Calculated properties

gaseous Ru(CO)2(tBu-dad)⁻, doublet, anion of: dicarbonyl(1,4-di-tert-butyl-1,4-diazabutadiene)ruthenium; ωB97X-D3(BJ); q_Hirshfeld(Ru) 0.11 e; Hirshfeld charge on each CO ligand -0.31 e; Hirshfeld charge on the 1,4-di-tert-butyl-1,4-diazabutadiene ligand -0.49 e; Hirshfeld ρ_s(Ru) -0.04; Hirshfeld spin population per carbonyl ligand 0.06; Hirshfeld spin population on the 1,4-di-tert-butyl-1,4-diazabutadiene ligand 0.92